When the yttrium nickel copper arsenide Y₂Ni₄CuAs₃ in P-4m2, tetragonal is calculated with r2SCAN (remark: metallic, and in good metals electrons carry most of the heat), the Pugh ratio (K/G) is 2.83, the longitudinal elastic wave velocity (v_l) is 5.22 km s⁻¹, the transverse sound velocity is 2.56 km s⁻¹, the mean acoustic wave velocity is 2.87 km s⁻¹, the Debye temperature (Θ_D) is 344 K and the κ_min is 0.93 W/mK.
When intermetallic Y₂ZrRh₂ in Immm, orthorhombic is calculated with r2SCAN, the plasma frequency is 3.38 eV, the root-mean-square Fermi velocity is 3.31 ×10⁵ m/s, the ρ·λ is 15.9 ×10⁻¹⁶ Ω m², the lowest free-carrier plasma energy is 2.37 eV, the maximum plasma frequency is 4.03 eV and the electrical resistivity times electron mean free path (ρ·λ) for transport along the best axis is 11.4 ×10⁻¹⁶ Ω m².
We ran r2SCAN on MnFe2PtN in P4/mmm and found that its wavelength of the dip in R(λ) is 440 nm and its minimum reflectance of the dip is 44 %.
When the barium platinum plutonium sulfide BaPtPuS₃ in Cmcm, orthorhombic is calculated with r2SCAN, the Pt–S nearest-neighbor distance is 2.42 angstrom, the Pu–S nearest-neighbor distance is 2.72 angstrom and the Ba–S nearest-neighbor distance is 3.12 angstrom.